* Cd4SeTe3 (space group Amm2): DFT-r2SCAN electron band mass 0.09 m0
* Al4N3P (space group Pm-3m): vdW-DF3-opt2 electron band mass 0.25 m0
* Au2HgO4 (space group I41/a): DFT-PBEsol electron band mass 0.35 m0
* Br5Cs2ITh (space group I4mm): DFT-HSE06 electron band mass 1.18 m0